Computed values

| Compound | Case | Theory | Remark | O 1s BE shift (initial state only) vs. mean O BE of the defect-free film [eV] | ΔEB(O 1s, initial state) with respect to the same site in the defect-free cell [eV] |
|---|---|---|---|---|---|
| InGaZnO4 in the amorphous phase | O atom (bonded to 1 In, 1 Ga and 1 Zn; 3.67 Å from the defect) at interstitial H (charge -1; as H on metal; nearest metals Zn at 1.7 Å, Zn at 1.8 Å, Ga at 3.0 Å, Ga at 3.0 Å and Zn at 3.2 Å) | r2SCAN meta-GGA | not checked against measurements; a learned potential made the glass; usually not the lowest form at this charge; without the cell's charged background, about 0.2 eV higher per unit of positive charge; with the core hole its sign may differ | 0.15 | 0.06 |